Calculated properties

## BaFe₂HfO₆ (R3)
DFT-PBE results
remark: doubtful: it includes the strain energy of another functional's geometry
formation energy: -2.24 eV/atom